DFT results

Compound & Space group & Case & Functional & Energy per atom referenced to the C2-ordered phase with 48% unlike pairs [meV atom⁻¹] \\
\hline
In7P5As2 & C2 & C2 order with 52% unlike pairs & PET-OMAD-S (machine-learned potential) & -0.437 \\